DFT results

Crystal  System  Functional  Remark  log10 of the reaction rate per bond in 1/s from the Eyring equation at 80 °C with 1 M etchant
the aqueous cleavage of the Si-N bond of Si(NH2)2-NH in the ring Si(NH2)2NH(SiH2NH)3 (a cluster model of silicon nitride) by HF2⁻  3 further explicit waters, etchant at 1 mol/L, associative path  PBE0-D3(BJ)/SMD//B3LYP-D4  this method missed its lab check; the change with temperature is unreliable; probably overstates the barrier, as another protonated group would leave first; ωB97M-V's Si-N barriers are far below those from measured etch rates  4.6